Pu4BiSb3 (Pm-3m) was studied in PET-OMat-S (machine-learned potential), where its longitudinal speed of sound in a polycrystal equals 2.895 km/s, its transverse speed of sound in a polycrystal equals 1.655 km/s and its elastic Debye temperature equals 173.8 K.

Within PET-OMAD-S (machine-learned potential), Cu7Tl (Fm-3m) is found to have a longitudinal speed of sound in a polycrystal of 4.410 km/s, a transverse speed of sound in a polycrystal of 2.100 km/s and an elastic Debye temperature of 300.4 K.

Ta3Ag (Pm-3n) was studied in EAM (force field), where its longitudinal speed of sound in a polycrystal equals 4.091 km/s, its transverse speed of sound in a polycrystal equals 1.895 km/s and its elastic Debye temperature equals 239.5 K.

Within MACE-MPA-0 (machine-learned potential), Mn6FeGaC2 (Fm-3m) is found to have a longitudinal speed of sound in a polycrystal of 5.738 km/s, a transverse speed of sound in a polycrystal of 3.328 km/s and an elastic Debye temperature of 493.2 K.

HfNi4Cd (F-43m) was studied in SevenNet-l3i5 (machine-learned potential), where its longitudinal speed of sound in a polycrystal equals 4.969 km/s, its transverse speed of sound in a polycrystal equals 2.249 km/s and its elastic Debye temperature equals 318.0 K.

CoPtPd2 (I-4m2) was studied in DFT-PBEsol, where its longitudinal speed of sound in a polycrystal equals 4.985 km/s, its transverse speed of sound in a polycrystal equals 2.553 km/s and its elastic Debye temperature equals 354.8 K.

Within PET-OMat-S (machine-learned potential), TiRuRhTl (F-43m) (on the lattice of TiRuRhAl) is found to have a longitudinal speed of sound in a polycrystal of 6.052 km/s, a transverse speed of sound in a polycrystal of 2.889 km/s and an elastic Debye temperature of 400.5 K.

Within DFT-r2SCAN, Fe4PtPdNi2 (Cmmm) (at 10 GPa) is found to have a longitudinal speed of sound in a polycrystal of 5.661 km/s, a transverse speed of sound in a polycrystal of 2.818 km/s and an elastic Debye temperature of 411.5 K.

Within PET-OMat-S (machine-learned potential), UPt4Ag (F-43m) is found to have a longitudinal speed of sound in a polycrystal of 4.114 km/s, a transverse speed of sound in a polycrystal of 2.242 km/s and an elastic Debye temperature of 284.4 K.

Zr6FeZn5 (Immm) was studied in DFT-PBEsol, where its longitudinal speed of sound in a polycrystal equals 4.877 km/s, its transverse speed of sound in a polycrystal equals 2.343 km/s and its elastic Debye temperature equals 302.5 K.

Within SevenNet-0 (machine-learned potential), Co2O3 (Ia-3) is found to have a longitudinal speed of sound in a polycrystal of 3.870 km/s, a transverse speed of sound in a polycrystal of 1.961 km/s and an elastic Debye temperature of 310.6 K.

CaCo7O12 (Im-3) was studied in PET-OMat-S (machine-learned potential) (remark: not the ground state), where its longitudinal speed of sound in a polycrystal equals 7.040 km/s, its transverse speed of sound in a polycrystal equals 3.685 km/s and its elastic Debye temperature equals 585.1 K.

Within MACE-MPA-0 (machine-learned potential), Be4RuGe (F-43m) is found to have a longitudinal speed of sound in a polycrystal of 8.574 km/s, a transverse speed of sound in a polycrystal of 4.265 km/s and an elastic Debye temperature of 672.5 K.

Within SevenNet-l3i5 (machine-learned potential), NbRhCu4 (F-43m) is found to have a longitudinal speed of sound in a polycrystal of 5.293 km/s, a transverse speed of sound in a polycrystal of 2.407 km/s and an elastic Debye temperature of 344.2 K.

PdIn2 (Fm-3m) was studied in PET-OMat-S (machine-learned potential), where its longitudinal speed of sound in a polycrystal equals 3.439 km/s, its transverse speed of sound in a polycrystal equals 1.549 km/s and its elastic Debye temperature equals 184.0 K.

Within MACE-MPA-0 (machine-learned potential), NbMnFeGa (P-43m) is found to have a longitudinal speed of sound in a polycrystal of 6.078 km/s, a transverse speed of sound in a polycrystal of 3.324 km/s and an elastic Debye temperature of 461.4 K.